First-principles data

1. tetragonal Bi4Zr3O12 (I4/mmm): HSE06+D3(BJ) calculated smallest direct gap 2.707 eV
2. A15 Mo3Al, (111) in-plane biaxial strain of +2.25%: DFT-HSE06 (remark: doubtful: the average over energy may be far from the value at the Fermi level itself, and can even change the other way) density of states within about 0.2 eV of the Fermi level 0.377 states/eV per atom
3. trigonal WMo2Si2C5 (P3m1): DFT-PBEsol energy of formation 0.34 eV/atom
4. orthorhombic PtTeSe (Pmn2_1): M06-SX calculated band gap 0.00 eV
5. cubic Ag2HfSO6 (Fm-3m), at a pressure of 10 GPa: HLE17 mean electron mass 0.53 m_e
6. tetragonal La3YIn4 (P4/mmm): DFT-HSE06 density of states within about 0.2 eV of the Fermi level 0.292 states/eV per atom
7. Nb4W2RhCu (R-3m): DFT-PBEsol bulk modulus 227 GPa
8. WMoRuCo5 (C2), -1.6% uniaxial strain along [010]: PET-OMat-S (machine-learned potential) volume 11.9 Å³/atom